First-principles data

Ca4Ir2InGaN2 (space group #139) by HISS (remark: doubtful: the cell and its end members may not have kept one structure) -> energy of mixing ΔE_mix (reference states: Ca2IrInN and Ca2IrGaN, both in space group P4/mmm) 2.685 meV atom⁻¹